Calculated properties

| compound | symmetry | functional | result |
|---|---|---|---|
| Ca2PtO4 (calcium platinum oxide) | Pbca | DFT (r2SCAN) | EFG tensor eigenvalue V_zz for Ca -2.24 ×10²¹ V/m²; EFG asymmetry parameter η at the Ca site 0.83; absolute value of the nuclear quadrupole coupling constant of calcium 2.21 MHz; position of the highest-frequency peak in the calcium NQR spectrum 0.438 MHz |
| Li3TlTiS4 (lithium thallium titanium sulfide) | P-43m | r²SCAN+rVV10 | EFG tensor eigenvalue V_zz for Li -0.063 ×10²¹ V/m²; EFG asymmetry parameter η at the Li site 0.00; absolute value of the nuclear quadrupole coupling constant of lithium 0.061 MHz; position of the highest-frequency peak in the lithium NQR spectrum 0.030 MHz; EFG tensor eigenvalue V_zz for Tl 0.00 ×10²¹ V/m²; EFG tensor eigenvalue V_zz for Ti 0.00 ×10²¹ V/m² |
| intermetallic Ta3Nb2Ru | Imma | DFT (r2SCAN) | EFG tensor eigenvalue V_zz for Ru -3.99 ×10²¹ V/m²; EFG asymmetry parameter η at the Ru site 0.11; absolute value of the nuclear quadrupole coupling constant of ruthenium 44.4 MHz; position of the highest-frequency peak in the ruthenium NQR spectrum 13.3 MHz |
| Mg2NiAg | P4/mmm | DFT (r2SCAN) | EFG tensor eigenvalue V_zz for Mg 0.07 ×10²¹ V/m²; EFG asymmetry parameter η at the Mg site 0.00; absolute value of the nuclear quadrupole coupling constant of magnesium 0.350 MHz; position of the highest-frequency peak in the magnesium NQR spectrum 0.105 MHz; EFG tensor eigenvalue V_zz for Ni -0.94 ×10²¹ V/m²; EFG asymmetry parameter η at the Ni site 0.00 |
| intermetallic CoCuGa2 | P4/mmm | DFT (r2SCAN) | EFG tensor eigenvalue V_zz for Co -1.03 ×10²¹ V/m²; EFG asymmetry parameter η at the Co site 0.00; absolute value of the nuclear quadrupole coupling constant of cobalt 10.5 MHz; position of the highest-frequency peak in the cobalt NQR spectrum 2.24 MHz; EFG tensor eigenvalue V_zz for Cu -2.33 ×10²¹ V/m²; EFG asymmetry parameter η at the Cu site 0.00 |
| intermetallic SrMg5Sn2 | Immm | DFT (r2SCAN) | EFG tensor eigenvalue V_zz for Sr 4.04 ×10²¹ V/m²; EFG asymmetry parameter η at the Sr site 0.04; absolute value of the nuclear quadrupole coupling constant of strontium 29.8 MHz; position of the highest-frequency peak in the strontium NQR spectrum 4.96 MHz; EFG tensor eigenvalue V_zz for Sn -3.94 ×10²¹ V/m²; EFG asymmetry parameter η at the Sn site 0.59 |
| intermetallic MgZrAl | P-62m | DFT (r2SCAN) | EFG tensor eigenvalue V_zz for Mg 0.48 ×10²¹ V/m²; EFG asymmetry parameter η at the Mg site 0.77; absolute value of the nuclear quadrupole coupling constant of magnesium 2.31 MHz; position of the highest-frequency peak in the magnesium NQR spectrum 0.634 MHz; EFG tensor eigenvalue V_zz for Zr -11.9 ×10²¹ V/m²; EFG asymmetry parameter η at the Zr site 0.05 |
| intermetallic CoAuAl2 | P4/mmm | DFT (r2SCAN) | EFG tensor eigenvalue V_zz for Co 1.29 ×10²¹ V/m²; EFG asymmetry parameter η at the Co site 0.00; absolute value of the nuclear quadrupole coupling constant of cobalt 13.1 MHz; position of the highest-frequency peak in the cobalt NQR spectrum 2.81 MHz; EFG tensor eigenvalue V_zz for Al 0.19 ×10²¹ V/m²; EFG asymmetry parameter η at the Al site 0.00 |